DFT results

crystal & case & theory & remark & ¹¹⁵In C_Q [MHz] & quadrupolar asymmetry \\
\hline
a-InGaZnO4 obtained at a quenching rate of 270 K ps⁻¹ & In atom (bonded to 5 O; 3.78 Å from the defect) at interstitial H (charge -1; as H on metal; nearest metals In at 1.7 Å, Zn at 3.0 Å, Ga at 3.2 Å, Zn at 3.4 Å and Zn at 3.5 Å) & r2SCAN meta-GGA & such values missed their lab check, which had only other elements; a learned potential made the glass; usually not the lowest form at this charge & -232 & 0.57 \\